| Formula | Symmetry | System | Theory | Remark | Result |
|---|---|---|---|---|---|
| Br$_2$Cl$_2$Cs$_2$I$_2$Ta | Fmmm | - | r²SCAN+SOC | - | volume 37.7 A^3/atom |
| AlIn$_3$N$_8$Sc$_4$ | R3m | neutral indium-site vacancy (site 1 of 3), calculated in a cell of 48 atoms | DD-r²SCANH | doubtful: the moment doesn't fit the electron count, so bands are partly filled on this k-mesh | calculated maximum gap around the Fermi energy 1.034 eV; calculated gap between the highest occupied and lowest unoccupied levels 0.000 eV; net magnetic moment of the simulation cell (spin only) 0.780 μB; maximum local spin moment 0.370 μB |